* α-cristobalite SiO<sub>2</sub>(101) surface with a coverage of 4.9 F/nm², etch step (*O)2SiF2 + HF(g) + HF(g) → (*O)SiF3 + *OH + HF(g) (HF breaking the Si-O back bond, with a second HF as the proton's relay; once the site has reacted with 1 HF), 1.63 nm² supercell: r2SCAN+rVV10 pre-reaction highest occupied energy level of the slab with respect to vacuum -9.26 eV, LUMO level of the slab before the etch step (E<sub>vac</sub> = 0) -2.27 eV, μ<sub>⊥</sub>(TS) − μ<sub>⊥</sub>(initial surface) per cell, positive toward the vacuum -0.26 e Å
* (2×1) phase of H-capped Si(001), reaction SnCl2(g) + H* → SnHCl2* (insertion in a surface bond) at a surface Si atom, 2.36 nm² surface cell: r2SCAN+rVV10 (remark: its k-points omit Γ, so the gap may be too wide) vacuum-aligned highest occupied eigenvalue of the initial slab -5.38 eV, vacuum-aligned lowest empty level of the slab before the surface reaction -3.40 eV